First-principles data

Task: estimate the PBEsol ΔSCF on r2SCAN+rVV10 geometries result for a surface Mg atom (bonded to 5 O, and to N of the adsorbate; 0.1 Å above the adsorbate-free surface's top heavy atom) beside intact adsorbed NH3 on clean (100) surface of MgO (adsorbate coverage of 0.71 per nm²).
Answer: XPS chemical shift of Mg 2p3/2 from the substrate component 0.41 eV